reaction IrCl(CO)3(g) + Al(CH3)2Cl(g) + 1/2 H2(g) → Ir(s) + Al(CH3)Cl2(g) + 3 CO(g) + CH4(g) by RPBE//rev-vdW-DF2 (remark: this method missed its lab check, putting depositions too far uphill) → reaction energy (electronic) 0.36 eV, Gibbs free energy change at 200 °C for gaseous reactants and products each at 1 bar -1.23 eV, Gibbs free energy change at 300 °C for gaseous reactants and products each at 1 bar -1.54 eV, Gibbs free energy change at 400 °C for gaseous reactants and products each at 1 bar -1.85 eV
the reaction Rh(acac)3(g) + 9 (CH3)2NNH2(g) → Rh(s) + 9 CH3NCH2(g) + 9 HCN(g) + 6 CO(g) + 39/2 H2(g), acac: acetylacetonate by rev-vdW-DF2 (remark: this method missed its lab check, putting depositions too far uphill) → reaction energy (electronic) 26.12 eV, Gibbs free energy change at 200 °C for gaseous reactants and products each at 1 bar -2.91 eV, Gibbs free energy change at 300 °C for gaseous reactants and products each at 1 bar -7.76 eV, Gibbs free energy change at 400 °C for gaseous reactants and products each at 1 bar -12.65 eV
conversion of one Mo(CO)6(g) with 6 N2O(g) to Mo(s), releasing 6 CO2(g) and 6 N2(g) by r2SCAN+rVV10//rev-vdW-DF2 (remark: this method missed its lab check, putting depositions too far uphill) → reaction energy (electronic) -16.60 eV, Gibbs free energy change at 200 °C for gaseous reactants and products each at 1 bar -19.85 eV, Gibbs free energy change at 300 °C for gaseous reactants and products each at 1 bar -20.48 eV, Gibbs free energy change at 400 °C for gaseous reactants and products each at 1 bar -21.11 eV
reaction Ru(CH3)Cp(CO)2(g) + (CH3)3CNH2(g) → Ru(s) + 9/2 C2H4(g) + HCN(g) + 2 CO(g) by optB88-vdW//rev-vdW-DF2 (remark: this method missed its lab check, putting depositions too far uphill) → reaction energy (electronic) 5.87 eV, Gibbs free energy change at 200 °C for gaseous reactants and products each at 1 bar 1.27 eV, Gibbs free energy change at 300 °C for gaseous reactants and products each at 1 bar 0.41 eV, Gibbs free energy change at 400 °C for gaseous reactants and products each at 1 bar -0.44 eV
the reaction Al(N(CH3)2)3(g) + IrF6(g) + 3/2 H2(g) → IrAl(s) + 3 CH3NCH2(g) + 6 HF(g) by optB88-vdW//rev-vdW-DF2 (remark: this method missed its lab check, putting depositions too far uphill) → reaction energy (electronic) -2.97 eV, Gibbs free energy change at 200 °C for gaseous reactants and products each at 1 bar -7.19 eV, Gibbs free energy change at 300 °C for gaseous reactants and products each at 1 bar -8.03 eV, Gibbs free energy change at 400 °C for gaseous reactants and products each at 1 bar -8.87 eV
reaction 3 Al(CH3CH(CH2)CH3)3(g) + Ti(N(CH3)2)3Cp(g) → Al3Ti(s) + 9 CH3C(CH2)CH3(g) + 3 CH3NCH2(g) + 5/2 C2H4(g) + 7/2 H2(g) by rev-vdW-DF2 (remark: this method missed its lab check, putting depositions too far uphill) → reaction energy (electronic) 10.46 eV, Gibbs free energy change at 200 °C for gaseous reactants and products each at 1 bar -1.23 eV, Gibbs free energy change at 300 °C for gaseous reactants and products each at 1 bar -3.35 eV, Gibbs free energy change at 400 °C for gaseous reactants and products each at 1 bar -5.47 eV
reaction 3 [AlH(CH3)2]2(g) + 1/2 [ScBr3]2(g) → Al3Sc(s) + 3 Al(CH3)2Br(g) + 6 CH4(g) by optB88-vdW//rev-vdW-DF2 (remark: this method missed its lab check, putting depositions too far uphill) → reaction energy (electronic) -1.50 eV, Gibbs free energy change at 200 °C for gaseous reactants and products each at 1 bar -4.28 eV, Gibbs free energy change at 300 °C for gaseous reactants and products each at 1 bar -4.91 eV, Gibbs free energy change at 400 °C for gaseous reactants and products each at 1 bar -5.52 eV
reaction TiCl4(g) + SiCl4(g) + 4 H2(g) → TiSi(s) + 8 HCl(g) by RPBE//rev-vdW-DF2 (remark: this method missed its lab check, putting depositions too far uphill) → reaction energy (electronic) 5.93 eV, Gibbs free energy change at 200 °C for gaseous reactants and products each at 1 bar 4.47 eV, Gibbs free energy change at 300 °C for gaseous reactants and products each at 1 bar 4.16 eV, Gibbs free energy change at 400 °C for gaseous reactants and products each at 1 bar 3.86 eV
the reaction Ta(N(CH3)2)5(g) + Si2H6(g) → TaSi2(s) + 5 CH3NCH2(g) + 11/2 H2(g) by r2SCAN+rVV10//rev-vdW-DF2 (remark: this method missed its lab check, putting depositions too far uphill) → reaction energy (electronic) 5.88 eV, Gibbs free energy change at 200 °C for gaseous reactants and products each at 1 bar -0.76 eV, Gibbs free energy change at 300 °C for gaseous reactants and products each at 1 bar -1.93 eV, Gibbs free energy change at 400 °C for gaseous reactants and products each at 1 bar -3.12 eV
reaction Ni(dmap)2(g) + SiH3N(CH3)2(g) → NiSi(s) + 2 CH3N(CH3)CH2C(CH3)O(g) + CH3NCH2(g) + 3 H2(g), dmap: 1-dimethylamino-2-propoxide by r2SCAN+rVV10//rev-vdW-DF2 (remark: this method missed its lab check, putting depositions too far uphill) → reaction energy (electronic) 1.88 eV, Gibbs free energy change at 200 °C for gaseous reactants and products each at 1 bar -1.72 eV, Gibbs free energy change at 300 °C for gaseous reactants and products each at 1 bar -2.35 eV, Gibbs free energy change at 400 °C for gaseous reactants and products each at 1 bar -2.99 eV
NiSi2(s) formation via Ni(CO)4(g) + 4 SiH3Cl(g) → NiSi2(s) + 2 SiCl2(g) + 4 CO(g) + 6 H2(g) by rev-vdW-DF2 (remark: this method missed its lab check, putting depositions too far uphill) → reaction energy (electronic) 4.04 eV, Gibbs free energy change at 200 °C for gaseous reactants and products each at 1 bar -0.56 eV, Gibbs free energy change at 300 °C for gaseous reactants and products each at 1 bar -1.41 eV, Gibbs free energy change at 400 °C for gaseous reactants and products each at 1 bar -2.27 eV
the reaction TiI4(g) + 4 SiHCl3(g) + 2 H2(g) → TiSi2(s) + 2 SiCl4(g) + 4 HCl(g) + 4 HI(g) by rev-vdW-DF2 (remark: this method missed its lab check, putting depositions too far uphill) → reaction energy (electronic) 5.77 eV, Gibbs free energy change at 200 °C for gaseous reactants and products each at 1 bar 3.88 eV, Gibbs free energy change at 300 °C for gaseous reactants and products each at 1 bar 3.53 eV, Gibbs free energy change at 400 °C for gaseous reactants and products each at 1 bar 3.17 eV